Computed values

Within r2SCAN meta-GGA, the (111) coherent twin boundary in BAs (F-43m) (rotational twin, 3% compressive strain normal to the plane, including the work against the corresponding constant stress) is found to have a dilatation normal to the fault plane of 0.028 angstrom and a change in electron potential energy across the fault in the direction of the cation face of -0.039 eV.
Within r²SCAN+rVV10, polar orthorhombic (Pca21) HfO2 with Zr on 25% of the cation sites (stress-free, one quasi-random Hf24Zr8O64 cell) is found to have an effective coordination number of Zr of 6.8, an average bond length lav of Zr of 2.144 angstrom, an effective coordination number of Hf of 6.8, an average bond length lav of Hf of 2.133 angstrom, an effective coordination number of O of 3.4 and an average bond length lav of O of 2.134 angstrom.